RPBE//r2SCAN+rVV10 run on NH2/NH-terminated β-Si3N4(0001) (6.0 and 6.0 nm⁻², respectively), reaction N-SiH2Cl* + NH2 → N-SiHCl* + NH3 (hydrogen abstraction by a radical; following N-H* + SiH2Cl2 → N-SiH2Cl* + HCl; the grafted Si is bonded to one NH of the surface), 1.50 nm² surface cell (remark: not checked against measurements; no other adsorption site was searched) finished: reactant adsorption energy (negative if bound) = -0.02 eV
transition-state theory on RPBE//r2SCAN+rVV10 run on clean Si(001)-(2×1), reaction SiH3Cl(g) → SiH2Cl* + H* (dissociative adsorption; SiH2Cl goes to the Ge atom and H to the Si atom) at neighbouring atoms of two dimers in one row (bare Si and bare Ge), surface cell area 2.36 nm² (remark: r2SCAN+rVV10 missed its lab check on barriers; a state with two lone dangling bonds may have a lower, spin-polarized form) finished: lg(r/s⁻¹) per free surface site, gas → TS, 1 Torr, 400 °C = -2.6, lg(r/s⁻¹) per free surface site, gas → TS, 1 Torr, 600 °C = -1.6, lg(r/s⁻¹) per free surface site, gas → TS, 1 Torr, 800 °C = -0.9, lg(r/s⁻¹) per free surface site, gas → TS, 1 Torr, 1000 °C = -0.4
LAK on r2SCAN geometries run on amorphous phase of InGaZnO4 (270 K/ps quench), Ga atom (bonded to 4 O; 3.57 Å from the defect) at an O vacancy holding one H (charge +1; as H on metal; the missing O was bonded to 2 In and 2 Zn; nearest metals Zn at 2.0 Å, Zn at 2.0 Å, In at 2.1 Å, Zn at 3.2 Å and Ga at 3.3 Å) (remark: such values missed their lab check; a learned potential made the glass; includes a lasting rearrangement of the glass) finished: ⁷¹Ga QCC (C_Q) = 12.0 MHz
DFT-PBEsol run on polar orthorhombic (Pca21) Hf0.5Zr0.5O2 with Pb on 6.25% of the cation sites and compensating vacancies on 3.12% of the O sites, unstressed, disorder represented by a single Hf15Zr15Pb2O62 quasirandom cell (remark: not checked against measurements) finished: VRH bulk modulus = 183 GPa, polycrystalline shear modulus in the Hill approximation = 95 GPa